[r2SCAN meta-GGA] 6H-perovskite Ba3MgRu2O9: volume = 13.6 Å³ per atom
[r2SCAN meta-GGA] Sr2Ag2NpS5 in C2/m: volume = 23.7 Å³ per atom